{"compound": "amorphous InGaZnO4 of low density (5.53 g/cm³)", "system": "H atom (neighbours Ga at 1.63 Å (which has 3 O), Zn at 1.78 Å (3 O); nearest O at 2.67 and 2.77 Å) at an O vacancy holding two H (charge 0; as two H on metals; the missing O was bonded to 2 In, 1 Ga and 1 Zn; nearest metals Ga at 1.7 Å, Zn at 2.1 Å, In at 2.5 Å, In at 2.8 Å and Ga at 2.9 Å)", "method": "r2SCAN", "remark": "such values missed their lab check, which had only other elements; a learned potential made the glass", "electric quadrupole coupling constant C_Q of the ²H nucleus [MHz]": 0.085, "quadrupolar asymmetry parameter ηQ": 0.08}